Calculated properties

## La₄AlSbSe₂ (P2/m, No. 10)
SevenNet-l3i5 (machine-learned potential) results
bulk elastic modulus: 55 GPa

## Y2Zr2Se3S3 (Pm)
GGA-PBEsol results
bulk elastic modulus: 37 GPa

## CaPbY₄O₈ (F-43m, No. 216)
MACE-MPA-0 (machine-learned potential) results
bulk elastic modulus: 105 GPa

## RbKHfCl6 (I-4)
GGA-PBEsol results
bulk elastic modulus: 11 GPa

## GeSi₃ (P-4m2, No. 115)
GFN1-xTB (tight binding) results
bulk elastic modulus: 81 GPa

## C6H28N6S6Pb2 (P-1)
r²SCAN results
remark: doubtful: the cell isn't fully relaxed
bulk elastic modulus: 14 GPa

## Ti₄Ru₂NiAl₉ (P4mm, No. 99)
GGA-PBEsol results
bulk elastic modulus: 139 GPa

## Ag₄Au₅Mn (P2/m, No. 10)
r²SCAN results
remark: not the ground state
bulk elastic modulus: 123 GPa

## CoAg3Au2Sn8 (Pm)
PET-OMat-S (machine-learned potential) results
bulk elastic modulus: 62 GPa

## HfTiFe₄ (P-3m1, No. 164)
r²SCAN results
remark: doubtful
bulk elastic modulus: 149 GPa

## Ti₂Re₂S₇Te (Pm, No. 6)
rVV10 results
bulk elastic modulus: 50 GPa

## Al₅Te₆ (C2/m, No. 12)
MACE-MPA-0 (machine-learned potential) results
bulk elastic modulus: 38 GPa

## U₂Hf (P6/mmm, No. 191)
PET-OMat-S (machine-learned potential) results
bulk elastic modulus: 97 GPa

## Mo₂RuNiSi₂ (Ima2, No. 46)
MACE-MPA-0 (machine-learned potential) results
bulk elastic modulus: 204 GPa

## double perovskite Ba₂CdWO₆
vdW-DF3-opt2 results
bulk elastic modulus: 131 GPa

## Cd4Hg2S5Se (P3m1)
PET-OMat-S (machine-learned potential) results
bulk elastic modulus: 50 GPa